Computed values

| formula | system | functional | remark | Fermi level, counted upwards from the conduction band minimum, at which the ion takes two electrons and parts into a neutral O vacancy and a distant ion (charge +1) [eV] |
|---|---|---|---|---|
| F_O in a-InGaZnO4 | original O-site coordination: 1 Ga + 3 In at 1.83, 2.11, 2.18 and 2.27 Å, respectively | r2SCAN | a learned potential made the glass; not checked against measurements; one site in one model | 0.69 |